the gas-phase dissociation TiBr2⁺ → TiBr + Br⁺ | ωB97M-V//ωB97X-D3(BJ) (remark: not checked against measurements) | dissociation energy at 0 K: 7.90 eV
dissociative attachment of a free electron to SiF₃Cl (gas phase, products SiF₂Cl⁻ and F) | ωB97M-V//ωB97X-D3(BJ) (remark: not checked against measurements) | thermochemical threshold energy at 0 K: 4.14 eV